Calculated properties

| Compound | System | Functional | Remark | Total in-plane IR intensity per cell (both components added) [km/mol] |
|---|---|---|---|---|
| amorphous SiO2 with 4.1 OH/nm² | band of the antisymmetric deformation of CH3 bonded to N (2 modes per cell) at the reacting site after the step (O)2Hf(NEtMe)2* + H2O → (O)2Hf(NEtMe)(OH)* + HNEtMe (earlier: Hf(NEtMe)4 binds at O-H and loses NEtMe as HNEtMe, then the grafted group loses NEtMe as HNEtMe to another O-H), cell area 1.5 nm² | DFT-PBEsol | not checked against measurements; one small patch, and a learned potential made the glass; the product may have lower forms; rough, from few k-points | 16 |